Calculated properties

| compound | symmetry | system | functional | remark | result |
|---|---|---|---|---|---|
| lithium iridium bismuth oxide LiIrBi2O6 | R3 | - | PBEsol | - | D(E) averaged from about 0.4 eV below to about 0.4 eV above EF 0.468 states/eV per atom; arithmetic mean of the Voigt and Reuss shear moduli 39.12 GPa; Hill-averaged Young's modulus 99.35 GPa; single-crystal elastic constant C11 167.7 GPa; single-crystal elastic constant C12 85.97 GPa; single-crystal elastic constant C13 37.73 GPa |
| Pd3Hf intermetallic | Pm-3m | - | HSE06 | doubtful: the average over energy may be far from the value at the Fermi level itself, and can even change the other way | D(E) averaged from about 0.4 eV below to about 0.4 eV above EF 0.224 states/eV per atom |
| BaPdSi3 | Fmm2 | - | HISS | - | D(E) averaged from about 0.4 eV below to about 0.4 eV above EF 0.283 states/eV per atom |
| Hf3Nb5Ru4 intermetallic | I4/mmm | - | PBEsol | - | D(E) averaged from about 0.4 eV below to about 0.4 eV above EF 0.821 states/eV per atom |
| WNbS2TeSe | Pm | - | HISS+SOC | - | D(E) averaged from about 0.4 eV below to about 0.4 eV above EF 0.261 states/eV per atom |
| GeSe2 | Pa-3 | - | LDA | doubtful | D(E) averaged from about 0.4 eV below to about 0.4 eV above EF 0.339 states/eV per atom |
| Sc3SiTeSe | Imm2 | - | WC | - | D(E) averaged from about 0.4 eV below to about 0.4 eV above EF 0.407 states/eV per atom |
| SrNiSiGe2 | Fmm2 | - | PBEsol | - | D(E) averaged from about 0.4 eV below to about 0.4 eV above EF 0.336 states/eV per atom; maximum zone-centre phonon frequency ω_max of the modelled cell 333.9 cm-1; alloy formation enthalpy from the I4mm parent compounds SrNiSi3 and SrNiGe3 13.93 meV atom⁻¹ |
| TaNbCo6Al4 intermetallic | I4/mmm | -1.5% biaxial strain in the (001) plane | WC | - | D(E) averaged from about 0.4 eV below to about 0.4 eV above EF 0.546 states/eV per atom |
| MoIrPt8 intermetallic | P4/m | - | r²SCAN+SOC | - | D(E) averaged from about 0.4 eV below to about 0.4 eV above EF 0.920 states/eV per atom |
| strontium calcium gold antimonide SrCaAu2Sb2 | Cm | - | HSE06 | - | D(E) averaged from about 0.4 eV below to about 0.4 eV above EF 0.184 states/eV per atom |
| Pd3PtTe4 | C2/m | - | LDA | - | D(E) averaged from about 0.4 eV below to about 0.4 eV above EF 0.518 states/eV per atom |
| TiMoCN | P31m | - | PBEsol | - | D(E) averaged from about 0.4 eV below to about 0.4 eV above EF 0.460 states/eV per atom; arithmetic mean of the Voigt and Reuss shear moduli 123.6 GPa; Hill-averaged Young's modulus 321.9 GPa; single-crystal elastic constant C11 417.9 GPa; single-crystal elastic constant C12 226.2 GPa; single-crystal elastic constant C13 148.5 GPa |
| YAgSn intermetallic | P-6m2 | - | HSE06 | - | D(E) averaged from about 0.4 eV below to about 0.4 eV above EF 0.229 states/eV per atom |
| AuGeSb | P213 | - | TPSS | doubtful | D(E) averaged from about 0.4 eV below to about 0.4 eV above EF 0.388 states/eV per atom |
| ScIrRhAl intermetallic | I-4m2 | - | r²SCAN+SOC | - | D(E) averaged from about 0.4 eV below to about 0.4 eV above EF 0.196 states/eV per atom |